{"compound": "Si(001)-2×1 surface without adsorbates", "system": "band of the wag of SiH2 bonded to Cl and Si (one mode per cell) at the reacting site after the step SiH3Cl(g) → SiH2Cl* + H* (at the two atoms of one dimer (bare Si and bare Si)), supercell cross-section 2.4 nm²", "method": "GGA-PBEsol", "remark": "the product may have lower forms", "wave number (harmonic) [cm-1]": 741}
{"compound": "the aqueous cleavage of the Si-F bond of Si(SiH3)3-F (a cluster model of silicon after a halogen's etch) by water", "system": "3 further explicit waters, in pure water, associative path", "method": "r2SCAN-D4/SMD//B3LYP-D4", "remark": "this method missed its lab check; the change with temperature is unreliable", "base-10 logarithm of the per-bond Eyring rate (s⁻¹) in neat water at 80 °C": 1.5, "base-10 logarithm of the per-bond Eyring rate (s⁻¹) in neat water at 160 °C": 1.9}